DFT results

crystal, symmetry, case, functional, magnetic moment [Bohr magnetons per atom]
RhCo2Al3, P4/mmm, "(110) surface, 8.2 Å film", BEEF-vdW, 0.07
ZrMnPt2, -, "(100)-oriented slab, about 8 Å thick, with Ti for the outermost Mn", r2SCAN, 0.52
Rh2O3(II)-type ferric oxide (100) surface, "Pbcn, no. 60", 10.3 Å film, r2SCAN, 1.93
Fe12CoNiPt2, "I4/mmm, no. 139", -, PBEsol, 2.19
YFeF6 (100) surface, "C2/m, no. 12", 13.1 Å film, HSE06, 0.62
VSnS4, "Pmn21, no. 31", "two-dimensional crystal, 2 layers", BEEF-vdW, 0.16
ScVAsPO8, Cm, -, TASK, 0.17
Hf3Ti2In, -, "(010)-oriented slab, about 13 Å thick ({110} on the underlying tetragonal axes), with Zr for the outermost Ti", optPBE-vdW, 0.06
IrPt4Ni5, P4/mmm, -, PBEsol, 0.25
Pt6Ni5Zn (001) surface, "Immm, no. 71", 11.4 Å film, PBEsol, 0.39
Ti2ZrMoSe8, "C2/m, no. 12", -, MS1, 0.18
iron monoaluminide (001) surface, "Imma, no. 74", 12.2 Å film, r²SCAN+rVV10, 1.19